First-principles data

## bare W(110), tetrakis(dimethylamido)zirconium adsorbed on a full inhibitor layer of butanethiol (bound by BuSH → C4H9S* + ½ H2; 6.1 per nm²), 1.48 nm² cell
r²SCAN+rVV10 results
remark: not checked against measurements
molecular adsorption energy (negative if bound): -0.48 eV

## clean TiN(100), H2 adsorbed on a full inhibitor layer of methanethiol (bound by MeSH → CH3S* + ½ H2; 6.2 per nm²), in-plane cell area 1.78 nm²
RPBE//r²SCAN+rVV10 results
remark: r2SCAN+rVV10 missed its lab check on layers' densities and losses
molecular adsorption energy (negative if bound): 0.26 eV